DFT results

NaYP₄O₁₂ (P2₁/c, monoclinic) was studied in r2SCAN + SOC, where its valence-band spin splitting Δv equals 0.00 meV, its linear-in-k valence-band spin-splitting parameter equals 0.00 eV Å, its energy separation of the spin-split conduction bands equals 0.00 meV and its spin-splitting coefficient αCB equals 0.00 eV Å.